DFT results

compound	symmetry	case	functional	result
trigonal CMo$_{2}$	P$\bar{3}$m1	under biaxial strain of +0.75% in the (10$\bar{1}$0) plane	r²SCAN	density of states within about 0.2 eV of the Fermi level 0.478 states/eV per atom; mean Fermi velocity 6.389 10⁵ m/s; energy relative to the unstrained cell 2.489 meV/atom; mean in-plane stress, positive in tension 4.194 GPa
monoclinic Al$_{2}$PdCuHf$_{2}$	C2/m	-	HSE06	density of states within about 0.2 eV of the Fermi level 0.713 states/eV per atom